At the DFT (PBEsol) level, orthorhombic Cs1 Na2 O6 Rb1 Zr2 (Amm2) shows a shear modulus (Hill average) of 18.06 GPa, a Young's modulus (Hill average) of 48.91 GPa, a highest zone-centre vibration of the computed cell of 707.1 cm⁻¹, a Poisson's ratio (Hill average) of 0.354, a longitudinal speed of sound in a polycrystal of 4.258 km/s and a transverse speed of sound in a polycrystal of 2.023 km/s.